Simulation summary

Crystal & Symmetry & System & expt. & Functional & Remark & Formation energy per atom [eV per atom] \\
\hline
tin titanium selenide (SnTiSe4) & I-4, No. 82 & - & - & DFT (PBE) & - & -0.6 \\
NiSO & - & 2D sheet & - & rev-vdW-DF2 & - & -0.4 \\
indium gallium selenide (InGaSe2) & Pmn21, No. 31 & - & - & DFT (PBE) & doubtful: it includes the strain energy of another functional's geometry & -0.4 \\
aluminum indium gallium antimonide (AlInGa2Sb4) & P-4m2, No. 115 & 1/1 SL & - & PET-OMat-S (machine-learned potential) & - & -0.1 \\
Co2NiPdGeSi3 & Pm & 1 + 1 superlattice & - & PW91 & doubtful: it includes the strain energy of another functional's geometry & -0.4 \\
Na2BiSbS3Te & Cm, No. 8 & 3/3 SL & - & DFT-LDA & - & -0.7 \\
zirconium tin sulfide (ZrSnS4) & P2/m, No. 10 & - & - & PBE+D3(BJ) & - & -1.0 \\
HfZrTi2Ge4 & Pmm2 & 1 + 1 superlattice & - & DFT (PBE) & doubtful: it includes the strain energy of another functional's geometry & -0.5 \\
Pd3CoSe2Te2 & P3m1 & - & - & AM05 & - & -0.3 \\
TaMo2 & Fmmm & - & - & rVV10 & doubtful: it includes the strain energy of another functional's geometry & -0.1 \\
lead zirconium ruthenium oxide (Pb2ZrRuO6) & R3m, No. 160 & - & - & DFT (PBE) & - & -1.7 \\
NaAgCl2 & Pmmm & 3 + 3 superlattice & - & DFT (r2SCAN) & doubtful: it includes the strain energy of another functional's geometry & -1.4 \\
Pb4SSeTe2 & Pm, No. 6 & - & - & DFT-LDA & doubtful: it includes the strain energy of another functional's geometry & -0.4 \\
MnFeCo2Pt2Ni2 & P4/mmm, No. 123 & 2/2 SL & - & DFT (PBE) & - & -0.1 \\
ScVSiGe & P21, No. 4 & 2/2 SL & - & PET-OMAD-S (machine-learned potential) & - & -0.6 \\
PdAuSn8 & C222 & - & - & DFT (PBE) & doubtful: it includes the strain energy of another functional's geometry & -0.1 \\
PdAuCu2Sn4 & P2/m & 1 + 1 superlattice & - & DFT (PBE) & - & -0.2 \\
PbHfO3 & P4mm & - & - & DFT (PBEsol) & - & -2.7 \\
GeSnSSe & P4/mmm & - & - & PET-OMat-S (machine-learned potential) & - & -0.3 \\
TaTiNb2Re4 & P2/m & 1 + 1 superlattice & - & DFT (r2SCAN) & - & -0.3 \\
PtPdTe2S2 & Pm, No. 6 & - & - & DFT (r2SCAN) & doubtful: it includes the strain energy of another functional's geometry & -0.3 \\
SrMgZnN2 & P2/c & 2 + 2 superlattice & - & DFT (PBE) & - & -0.5 \\
Fe-Co-Ni compound FeCoNi & I4mm, No. 107 & - & - & DFT-LDA & doubtful: it includes the strain energy of another functional's geometry & 0.0 \\
Sr2Ca2As2O & Cmm2, No. 35 & 2/2 SL & - & DFT (r2SCAN) & - & -1.9 \\
titanium molybdenum tungsten carbide (Ti2MoWC2) & P3m1, No. 156 & 1/1 SL & - & BLYP & doubtful: it includes the strain energy of another functional's geometry & -0.5 \\
Sn2SiGe & P2/m, No. 10 & 1/1 SL & - & DFT (r2SCAN) & - & 0.2 \\
LuScPBi & P21/m, No. 11 & 2/2 SL & - & DFT (PBEsol) & - & -1.1 \\
α-ThSi2-type LaSi2 & I41/amd & - & formation enthalpy -44.4 kcal/mol (298 K) & PET-MAD-S 1.6 (machine-learned potential) & - & -0.7 \\
scandium indium aluminum nitride (ScInAlN3) & Cm, No. 8 & - & - & DFT (PBEsol) & doubtful: it includes the strain energy of another functional's geometry & -1.1 \\
niobium molybdenum sulfide (NbMoS4) & Cm, No. 8 & - & - & optB88-vdW & - & -1.2 \\
TaSiC2 & P63mc, No. 186 & - & - & DFT (PBEsol) & - & 0.1 \\
scandium gallium sulfide (ScGaS3) & - & 2D sheet & - & PBE+D3(BJ) & - & -1.3 \\